Q: What does harmonic transition-state theory on RPBE//rev-vdW-DF2 give for the reaction MoCp(CO)2(NO)* → Mo(CO)2(NO)* + (Cp)* on Mo(321) precovered with 10.8 NH per nm² (A = 1.67 nm²) (remark: the surface itself rearranges; an adsorbed state may be short-lived; it may split as it lands; the barrier may be far too high, as the path may not begin at the reactant's lowest pose; only an estimate, as no saddle converged; may be too fast, as any rise to the separated fragments isn't counted)?
A: The log10 of the forward rate constant in s⁻¹ at 200 °C is -17.8, the log10 of the forward rate constant in s⁻¹ at 300 °C is -12.5 and the log10 of the forward rate constant in s⁻¹ at 400 °C is -8.8.